Computed values

formula & symmetry & system & functional & remark & result \\
\hline
CaSi & Cmcm, No. 63 & Si excess of 0.2 at.% & PBEsol + dilute-defect thermodynamics & the same calculation in r2SCAN missed its lab check on diffusion in compounds; a lower path may exist & effective activation energy at 300 °C of diffusion by the Si vacancy, formation plus migration (along a) 6.05 eV; effective activation energy at 300 °C of diffusion by the Ca antisite-vacancy pair, formation plus migration (along a) 9.66 eV; effective activation energy at 300 °C of diffusion by the Si antisite-vacancy pair, formation plus migration (along a) 1.33 eV; effective activation energy at 300 °C of diffusion by the divacancy, formation plus migration (along a) 4.51 eV; effective activation energy at 300 °C of diffusion by the Si interstitial, formation plus migration (along a) 1.80 eV \\
NbSi2 & P6222 & 0.2 at.% excess Nb & RPBE + dilute-defect thermodynamics & the same calculation in r2SCAN missed its lab check on diffusion in compounds & effective activation energy at 300 °C of diffusion by the Si vacancy, formation plus migration (along c) 1.97 eV; effective activation energy at 300 °C of diffusion by the Nb antisite-vacancy pair, formation plus migration (along c) 1.59 eV; effective activation energy at 300 °C of diffusion by the Nb interstitial, formation plus migration (along c) 4.54 eV; effective activation energy at 300 °C of diffusion by the Si interstitial, formation plus migration (along c) 4.70 eV \\